MgRh2Zn [P4/mmm], neutral Rh-on-Mg antisite, 32-atom cell, from the pure elements
functional: optPBE-vdW
remark: doubtful: it includes the strain energy of another functional's geometry
E_f: 1.6 eV

ScRbF₂Cl₂ [P4/mmm], neutral vacant Cl site, pure-element reservoirs, 24-atom supercell
functional: HSE06 hybrid DFT
remark: doubtful: it includes the strain energy of another functional's geometry
E_f: 4.4 eV

In₄Ag₃Ba [P4/mmm], neutral vacant Ag site (8-fold site), pure-element reservoirs, 32-atom supercell
functional: HSE06 hybrid DFT
remark: doubtful: it includes the strain energy of another functional's geometry
E_f: 0.4 eV

Sc₄BBrCl₄ [C2/m], neutral vacant Sc site (next to 1 B and 5 Cl), pure-element reservoirs, 30-atom supercell
functional: r2SCAN meta-GGA
E_f: 1.7 eV

Al₅Mg₇Ba [Cm], neutral Al self-interstitial, pure-element reservoirs, 26-atom supercell
functional: DFT (PBEsol)
E_f: 1.3 eV

AlIn₂Zr₃ [P4/mmm], neutral H at an interstitial site, pure-element reservoirs, 24-atom supercell
functional: AM05
remark: doubtful: it includes the strain energy of another functional's geometry
E_f: -0.2 eV

Pd13Tl9 [P-3m1], neutral Pd vacancy (site 4 of 4), 44-atom cell, Tl-rich
functional: PET-OMAD-S (machine-learned potential)
E_f: 0.0 eV

CuPd₅As [P4/mmm], neutral vacant Pd site (11-fold site), pure-element reservoirs, 28-atom supercell
functional: r²SCAN+SOC
remark: doubtful: it includes the strain energy of another functional's geometry
E_f: 1.1 eV

CuPt₃Ca₂ [R3̄m], neutral vacant Ca site, pure-element reservoirs, 24-atom supercell
functional: SevenNet-l3i5 (machine-learned potential)
E_f: 2.2 eV

ordered Hf₀.₅Ti₁.₅Ga [Pmc2₁], neutral Ti self-interstitial, pure-element reservoirs, 24-atom supercell
functional: r2SCAN meta-GGA
E_f: 2.3 eV

Al₂CuCoIr₂Ti₂ [P4̄m2], neutral antisite Cu on the Al sublattice, pure-element reservoirs, 32-atom supercell
functional: r2SCAN meta-GGA
E_f: 1.8 eV

ordered Ga₀.₄Al₀.₆N [R3m], neutral N self-interstitial, pure-element reservoirs, 40-atom supercell
functional: N12
remark: doubtful: it includes the strain energy of another functional's geometry
E_f: 4.4 eV

TiMgLi₂O₄ [I4̄m2], neutral Li self-interstitial, pure-element reservoirs, 40-atom supercell
functional: HSE06 hybrid DFT
remark: doubtful: it includes the strain energy of another functional's geometry
E_f: 0.6 eV

ordered KTa₀.₅Nb₀.₅O₃ [Imm2], neutral vacant O site (site 1 of 3), pure-element reservoirs, 30-atom supercell
functional: MACE-MPA-0 (machine-learned potential)
E_f: 4.8 eV

HfMoFe4 [F-43m], neutral Mo vacancy, 24-atom cell, from the pure elements
functional: r2SCAN meta-GGA
remark: doubtful
E_f: 2.7 eV

Al₁₁RuY [P1̄], neutral vacant Al site (next to 8 Al and 2 Ru), pure-element reservoirs, 26-atom supercell
functional: mBEEF
remark: doubtful: it includes the strain energy of another functional's geometry
E_f: 0.4 eV

Al₂AgLiS₄ [I4̄2m], neutral antisite Al on the Ag sublattice, pure-element reservoirs, 40-atom supercell
functional: HSE06 hybrid DFT
E_f: 2.2 eV

AuPd₄Ca₅ [P4/mmm], neutral antisite Ca on the Pd sublattice (next to 8 Ca and 6 Pd), pure-element reservoirs, 40-atom supercell
functional: BEEF-vdW
remark: doubtful: it includes the strain energy of another functional's geometry
E_f: 2.7 eV

Al₃Pd₄Y [R3̄m], neutral vacant Al site (7-fold site), pure-element reservoirs, 32-atom supercell
functional: SevenNet-0 (machine-learned potential)
E_f: 1.9 eV

PbFeSr₂O₆ [P2₁/c], neutral H at an interstitial site, pure-element reservoirs, 40-atom supercell
functional: DFT-LDA
remark: not the ground state; doubtful: it includes the strain energy of another functional's geometry
E_f: -0.8 eV

In4GaAs5 [Cm], neutral Ga-on-In antisite (site 1 of 4), 30-atom cell, from the pure elements
functional: DFT (PBEsol)
E_f: -0.2 eV

NbHf₃Sc₂N₆ [C2/m], neutral vacant N site (site 1 of 2), pure-element reservoirs, 36-atom supercell
functional: HSE06 hybrid DFT
remark: doubtful: it includes the strain energy of another functional's geometry
E_f: 3.6 eV

Zr7C2N5 [P-1], neutral N-on-C antisite, 28-atom cell, from the pure elements
functional: DFT (PBEsol)
E_f: -1.9 eV

La₈Ge₃Se₅ [R3̄m], neutral vacant Se site (site 3 of 3), pure-element reservoirs, 32-atom supercell
functional: r2SCAN meta-GGA
E_f: 5.1 eV